Computed values

With r2SCAN+rVV10, we obtain for LiCN (No. 62) a magnetization M of 0.0 μB/atom.